We ran r2SCAN+rVV10 on Co(0001) on ZnF2(100) (rutile structure) (remark: the interface didn't stay intact; this method failed a lab check: a work of adhesion's change between two substrates) and found that its separation work is 0.78 J/m², its work of adhesion (capped at twice the metal surface energy) is 0.78 J/m² and its equilibrium wetting angle θeq is 134 °.
We ran r2SCAN+rVV10 with HSE06 band edges on Pmc21 AlInN2(010) [wurtzite (10-10)] on R-3 NaBiO3(0001) and found that its valence band lineup (film measured from the substrate) is 1.88 eV and its conduction band lineup (film measured from the substrate) is 1.76 eV.
We ran r2SCAN+rVV10 with HSE06 band edges on the Zn3Mo2O9(101) [P21/m]/TiO2(110) [P42/mnm] heterojunction and found that its valence band lineup (film measured from the substrate) is 0.18 eV and its conduction band lineup (film measured from the substrate) is 1.21 eV.
When Ta in contact with Si(100) is calculated with r2SCAN, the specific interface energy γi is -0.20 J/m².
We ran r2SCAN+rVV10 with HSE06 band edges on the YNi2(100) [Fd-3m]/SrO(100) [Fm-3m] interface (remark: this method failed a lab check: a barrier's change between two metals on one substrate) and found that its Ec − EF at the interface is 0.89 eV and its EF − Ev at the interface is 3.89 eV.
We ran r2SCAN with HSE06 band edges on Zr2Ga in contact with 6H-SiC(000-1) (remark: this method failed its lab check) and found that its Ec − EF at the interface is 0.93 eV and its EF − Ev at the interface is 1.98 eV.
We ran r2SCAN+rVV10 on the Cu(111)/ilmenite-type MgTiO3(0001) interface (remark: this method failed a lab check: a work of adhesion's change between two substrates) and found that its separation work is 0.83 J/m², its work of adhesion (capped at twice the metal surface energy) is 0.83 J/m² and its equilibrium wetting angle θeq is 124 °.
When the Au(111)/rutile-type OsO2(101) interface is calculated with r2SCAN+rVV10, the separation work is 1.23 J/m², the work of adhesion (capped at twice the metal surface energy) is 1.23 J/m², the equilibrium wetting angle θeq is 90 ° and the film–substrate separation is 2.09 Å.
We ran a dielectric-dependent hybrid + spin-orbit coupling on β-Al1.25In0.25Ga0.5O3/β-Al0.5Ga1.5O3 on β-Ga2O3(001) and found that its conduction band lineup (second layer measured from the first layer) is -0.285 eV, its theoretical Eg(first layer) is 5.923 eV and its theoretical Eg(second layer) is 5.391 eV.
When a film of WP2(010) [Cmc21] on InAs(100) [F-43m] is calculated with r2SCAN+rVV10 (remark: this method failed a lab check: work of separation), the ideal work of separation (W_sep) is 1.24 J/m².
When a film of NiSi2(110) [Fm-3m] on NdB3O6(10-1) [C2/c] is calculated with r2SCAN+rVV10, the shortest distance across the interface is 2.74 Å and the interface dipole potential step ΔV is 0.31 eV.
When In0.0625Al0.6875Ga0.25Sb/GaSb, coherently strained to (110)-oriented InAs is calculated with HSE06 + spin-orbit coupling, the conduction band lineup (second layer measured from the first layer) is -0.333 eV, the valence band lineup (first layer measured from the second layer) is -0.254 eV, the theoretical Eg(first layer) is 1.206 eV and the theoretical Eg(second layer) is 0.619 eV.
When the NbSe2(0001) [P63/mmc]/HfGeO4(112) [I41/a] interface is calculated with r2SCAN+rVV10 with HSE06 band edges (remark: this method failed a lab check: a barrier's change between two metals on one substrate), the Ec − EF at the interface is 4.02 eV and the EF − Ev at the interface is 2.23 eV.
We ran r2SCAN+rVV10 with HSE06 band edges on the TiSi2(111) [Fddd]/InSb(110) [F-43m] interface (remark: this method failed a lab check: a barrier's change between two metals on one substrate) and found that its Ec − EF at the interface is -0.25 eV and its EF − Ev at the interface is 0.34 eV.
When the ZnAl2Te4(100) [I-4]/AlGaAs2(100) [P-4m2] [zincblende (110)] heterojunction is calculated with r2SCAN+rVV10 with HSE06 band edges, the valence band lineup (film measured from the substrate) is -0.66 eV and the conduction band lineup (film measured from the substrate) is -0.21 eV.
We ran r2SCAN with HSE06 band edges on Zr3Cu4Si2 in contact with AlN(0001) (remark: this method failed its lab check) and found that its Ec − EF at the interface is 2.24 eV and its EF − Ev at the interface is 3.36 eV.
When NiAl(110) on Al2O3(01−12) (corundum structure) is calculated with r2SCAN+rVV10 (remark: this method failed a lab check: a work of adhesion's change between two substrates), the separation work is 1.20 J/m², the work of adhesion (capped at twice the metal surface energy) is 1.20 J/m² and the equilibrium wetting angle θeq is 113 °.
When Mo3P on AlSb(110) is calculated with r2SCAN with HSE06 band edges (remark: this method failed its lab check), the Ec − EF at the interface is 0.94 eV and the EF − Ev at the interface is 0.63 eV.
When P21/c TaON(100) on R-3m Bi2Se3(0001) is calculated with r2SCAN+rVV10, the ideal work of separation (W_sep) is 0.30 J/m², the shortest distance across the interface is 2.85 Å and the interface dipole potential step ΔV is 0.30 eV.
When HfRh on 6H-SiC(0001) is calculated with r2SCAN, the specific interface energy γi is 1.36 J/m².
When GaN/Al0.25Ga0.75N, coherently strained to (0001)-oriented ZnO is calculated with HSE06 + spin-orbit coupling (remark: this method failed a lab check: barrier for holes), the valence band lineup (first layer measured from the second layer) is 0.140 eV.
We ran r2SCAN+rVV10 on P21/c Pt5Se4(001) on Im-3m Ta(110) and found that its ideal work of separation (W_sep) is 3.38 J/m², its shortest distance across the interface is 2.64 Å and its junction contact potential is 0.39 eV.
When GaN with a Hf0.6Si0.4O2 overlayer is calculated with r2SCAN with hybrid band edges (remark: a learned potential made the glass), the valence-edge offset (hole barrier) is 1.315 eV.
When a film of Ag3Sn(100) [Pmmn] on Mo(110) [Im-3m] is calculated with r2SCAN+rVV10, the ideal work of separation (W_sep) is 3.15 J/m², the shortest distance across the interface is 2.82 Å and the junction contact potential is -0.12 eV.